CCOH* → CCO* + H* on Ru(10-11) | harmonic transition-state theory on rev-vdW-DF2 (remark: this method missed its lab check on barriers) | log10 of the rate constant of the forward reaction in s⁻¹ at 200 °C 4.1 | log10 of the rate constant of the forward reaction in s⁻¹ at 300 °C 5.6 | log10 of the rate constant of the forward reaction in s⁻¹ at 400 °C 6.8 | log10 of the site-normalized backward rate constant in s⁻¹ at unit coverages, 300 °C -1.6